Simulation summary

r²SCAN run on tetragonal VCr3Ir4 in #139 finished: magnetic moment = 0.0 μB per atom
r2SCAN+U run on Co4InO8 in C2/m finished: magnetic moment = 0.0 μB per atom
r²SCAN run on Sc8Cu2Zn in C2/m finished: magnetic moment = 0.1 μB per atom
r²SCAN run on orthorhombic Ti3Pt5 in #69 finished: magnetic moment = 0.0 μB per atom
r²SCAN run on rhombohedral Sc2AgC in #166 finished: magnetic moment = 0.2 μB per atom
r2SCAN+rVV10 run on tetragonal Ba2Ca2Sb2F in #139 finished: magnetic moment = 0.1 μB per atom
r2SCAN+U run on RbFeCr2O8 in Pnma finished: magnetic moment = 0.0 μB per atom
r²SCAN run on trigonal Ba3Sc2NpO9 in #164 finished: magnetic moment = 0.1 μB per atom
r²SCAN run on V2MnNiIr2Al2 in P-4m2 finished: magnetic moment = 0.0 μB per atom
r²SCAN run on triclinic AgSO4·H2O in #2 finished: magnetic moment = 0.0 μB per atom
r²SCAN run on rhombohedral Co4AlGe3 in #146 finished: magnetic moment = 0.4 μB per atom
r²SCAN run on rhombohedral ZnRhF6 in #148 finished: magnetic moment = 0.1 μB per atom